First-principles data

At the DD-r2SCAN + one-dimensional multiphonon theory with HSE06 coupling level, a Na_Hf center in baddeleyite-type HfO2 (total magnetization (μB): 1 for q = 0, 0 for q = -1, metastable minimum for q = 0) (remark: the host also self-traps holes; from an extrapolated curve; near or past the s-wave limit, so it only shows fast capture; such values missed their lab check badly, and real capture can be far faster) shows a direct nonradiative multiphonon hole capture cross section at T = 300 K, initial charge state -1 of 5.7e-13 cm².